First-principles data

crystal  case  theory  result
Ta/N co-substituted polar orthorhombic ZrO$_2$, Ta at 12.5% of the cation sublattice and N at 6.25% of the anion sublattice  stress-free, one quasi-random Zr28Ta4O60N4 cell  r²SCAN+rVV10  mean Z* of Ta 6.22 e; mean Z* of Zr 5.40 e; mean Z* of O -2.72 e; mean Z* of N -3.30 e
monoclinic (P21/c) HfO2 with Ta on 6.25% of the cation sites and N on 3.12% of the anion sites  stress-free, one quasi-random Hf30Ta2O62N2 cell  r²SCAN+rVV10  mean Z* of Ta 5.95 e; mean Z* of Hf 5.17 e; mean Z* of O -2.59 e; mean Z* of N -3.17 e